Simulation summary

Q: What does HSE06 give for cubic Ra2BiAcO6 (radium bismuth actinium oxide) (Fm-3m, cubic)?
A: The calculated direct band gap is 3.96 eV.

Q: What does r²SCAN give for hexagonal Ba2Pt9B6 (barium platinum boride) (P6/mmm, hexagonal)?
A: The planar-surface αs is 49 %, the plasmonic figure of merit −ε′/ε″ at 800 nm is 0.54, the reflectance at 800 nm is 57 %, the visible light transmission (VLT) at 10 nm film thickness is 52 %, the polarization-dependent reflectance difference (800 nm) is 46 points and the Ep,mid/Ep,max of the three principal plasma energies is 1.

Task: estimate the r²SCAN result for trigonal HgCd2S3 (mercury cadmium sulfide) (P3m1, trigonal).
Answer: optical permittivity ε_opt 6.34

Task: estimate the r²SCAN result for LaTi2O5F (Pnma).
Answer: theoretical density 4.98 g/cm³, energy above the lowest-energy combination of other phases 7 meV per atom and crystal binding energy relative to isolated atoms 6.78 eV/atom